DFT-PBEsol predicts that adsorbed C* on the (111) facet of cobalt metal (space group No. 225) (C* on the fcc site in the middle of the terrace (CN = 3 to terrace Co), one adsorbate per 7.3 Å step length, non-reconstructed (332) vicinal slab, 11.3 Å terraces, close-packed B-step with a triangular microfacet) has a height relative to the unrelaxed terrace of 1.05 Å and a closest C-Co contact of 1.77 Å.
DFT-PBEsol gives silver as a solute on the (110) face of wolfram (space group No. 229) (Ag terrace adatom, non-reconstructed (5 4 -1) slab, steps ∥ [1-11], 11.6 Å terraces, 8.2 Å of step per adatom) a height relative to the unrelaxed terrace of 2.09 Å and a closest Ag-W contact of 2.72 Å.